Ta₄Ir (space group I4/m, tetragonal) by PBEsol -> elastic constant C33 343.6 GPa, elastic constant C44 89.55 GPa, Poisson's ratio (Hill average) 0.337, longitudinal speed of sound in a polycrystal 4.478 km/s, transverse speed of sound in a polycrystal 2.222 km/s, elastic Debye temperature 289.8 K
CdSc₂SnO₆ (space group R3, rhombohedral) by r2SCAN -> elastic constant C33 233.2 GPa, elastic constant C44 65.64 GPa, Poisson's ratio (Hill average) 0.325, longitudinal speed of sound in a polycrystal 6.870 km/s, transverse speed of sound in a polycrystal 3.502 km/s, elastic Debye temperature 504.6 K
RhRu₆Pt (space group P6̄m2, hexagonal), on the lattice of RhCo6Pt by PBEsol -> elastic constant C33 1249 GPa, elastic constant C44 242.3 GPa, Poisson's ratio (Hill average) 0.309, longitudinal speed of sound in a polycrystal 8.165 km/s, transverse speed of sound in a polycrystal 4.290 km/s, elastic Debye temperature 632.5 K
La₃Te₄ (space group R3̄m, rhombohedral) by r2SCAN+rVV10 -> elastic constant C33 36.64 GPa, elastic constant C44 9.31 GPa, Poisson's ratio (Hill average) 0.305
V4Si2CN (space group P-3m1) by r2SCAN -> elastic constant C33 353.6 GPa, elastic constant C44 185.9 GPa, Poisson's ratio (Hill average) 0.280, longitudinal speed of sound in a polycrystal 8.336 km/s, transverse speed of sound in a polycrystal 4.609 km/s, elastic Debye temperature 685.2 K
Nb₄Au₃ (space group P6/mmm, hexagonal) by HSE06 -> elastic constant C33 321.2 GPa, elastic constant C44 77.34 GPa, Poisson's ratio (Hill average) 0.346, longitudinal speed of sound in a polycrystal 4.646 km/s, transverse speed of sound in a polycrystal 2.256 km/s, elastic Debye temperature 289.4 K
CaYAu₂Sn₂ (space group P3̄m1, trigonal) by PBEsol -> elastic constant C33 59.53 GPa, elastic constant C44 30.12 GPa, Poisson's ratio (Hill average) 0.281, longitudinal speed of sound in a polycrystal 3.372 km/s, transverse speed of sound in a polycrystal 1.862 km/s, elastic Debye temperature 216.3 K
Ti₄TaC₅ (space group I4/m, tetragonal) by PBEsol -> elastic constant C33 599.4 GPa, elastic constant C44 192.2 GPa, Poisson's ratio (Hill average) 0.205, longitudinal speed of sound in a polycrystal 8.896 km/s, transverse speed of sound in a polycrystal 5.417 km/s, elastic Debye temperature 823.5 K
VNi₇ (space group P6̄m2, hexagonal) by r2SCAN -> elastic constant C33 417.9 GPa, elastic constant C44 66.16 GPa, Poisson's ratio (Hill average) 0.335, longitudinal speed of sound in a polycrystal 6.235 km/s, transverse speed of sound in a polycrystal 3.103 km/s, elastic Debye temperature 471.6 K
Ca2ScPd4Ge3 (space group P-4m2) by PBEsol -> elastic constant C33 152.5 GPa, elastic constant C44 31.60 GPa, Poisson's ratio (Hill average) 0.365, longitudinal speed of sound in a polycrystal 4.512 km/s, transverse speed of sound in a polycrystal 2.077 km/s, elastic Debye temperature 261.6 K
C4Cl3CoO4Pb (space group R3) by LDA+U -> elastic constant C33 31.31 GPa, elastic constant C44 5.98 GPa, Poisson's ratio (Hill average) 0.344
Lu2GeSe (space group R-3m) by r2SCAN -> elastic constant C33 132.2 GPa, elastic constant C44 61.34 GPa, Poisson's ratio (Hill average) 0.215, longitudinal speed of sound in a polycrystal 3.964 km/s, transverse speed of sound in a polycrystal 2.388 km/s, elastic Debye temperature 275.2 K
BaGa2GeO6 (space group R-3) by r2SCAN -> elastic constant C33 188.8 GPa, elastic constant C44 22.90 GPa, Poisson's ratio (Hill average) 0.305, longitudinal speed of sound in a polycrystal 5.915 km/s, transverse speed of sound in a polycrystal 3.136 km/s, elastic Debye temperature 434.0 K
Cs4KCuO2Te (space group P4/mmm), on the lattice of Cs4KCuO2Se by r2SCAN -> elastic constant C33 54.11 GPa, elastic constant C44 4.19 GPa, Poisson's ratio (Hill average) 0.358, longitudinal speed of sound in a polycrystal 2.880 km/s, transverse speed of sound in a polycrystal 1.353 km/s, elastic Debye temperature 139.1 K
Lu4Co2NiZn (space group R-3m) by r2SCAN -> elastic constant C33 167.0 GPa, elastic constant C44 49.24 GPa, Poisson's ratio (Hill average) 0.291, longitudinal speed of sound in a polycrystal 3.888 km/s, transverse speed of sound in a polycrystal 2.110 km/s, elastic Debye temperature 268.0 K
W₃Ag₂Ni (space group P4/mmm, tetragonal) by PBEsol -> elastic constant C33 311.8 GPa, elastic constant C44 120.8 GPa, Poisson's ratio (Hill average) 0.354, longitudinal speed of sound in a polycrystal 4.673 km/s, transverse speed of sound in a polycrystal 2.220 km/s, elastic Debye temperature 302.1 K